formula  symmetry  functional  remark  excess enthalpy over a mechanical mixture of P6222 ZrGe2 and P6222 TaGe2 [meV atom⁻¹]
Zr2TaGe6  C222, No. 21  optB86b-vdW  doubtful: it includes the strain energy of another functional's geometry  -10.59